DFT results

crystal	space group	case	method	remark	result
Zn2GaAl intermetallic	#12	pressure: 16 GPa	DFT-LDA	-	lowest optical phonon at the zone centre (negative if imaginary) 92.65 cm⁻¹
cubic Cs2NaAlF6	-	-	hybrid DFT (HSE06)	-	calculated band gap 9.0 eV
Ag2CdGeTe2Se2	C2	-	DFT (r2SCAN)	doubtful: the gap is so narrow that the bands may be inverted	electron effective mass 0.05 electron masses
Sc4AuIn3 intermetallic	#123	-	DFT (r2SCAN)	-	formation energy -0.6 eV per atom
beryllium cadmium zinc selenide (BeCd2ZnSe4)	#160	-	DFT-LDA	-	hole mass (harmonic mean over directions) 0.224 m_e
Nb11Os intermetallic	#71	-	DFT-LDA	-	volume 17 Å³ per atom
W5Cu intermetallic	#123	-	HSE12s	-	density of states within about 0.2 eV of the Fermi level 0.460 states/eV per atom
Ga3AlNSbAs2	#6	-	r²SCAN+D4	-	formation energy -0.3 eV per atom